First-principles data

When an isolated slab with 5 metal-atom layers built from bulk P21/c HfO2 in the (-111) orientation (with 1 × (O added as a peroxide) on each face per 44 Å² cell) is calculated with r2SCAN+rVV10 (remark: not checked against measurements), the surface stress along the cell's 6.69 Å edge (positive if tensile) is 2.33 N/m, the surface stress perpendicular to the cell's 6.69 Å edge (positive if tensile) is 0.65 N/m and the magnitude of the shear surface stress along the cell's 6.69 Å edge is 0.93 N/m.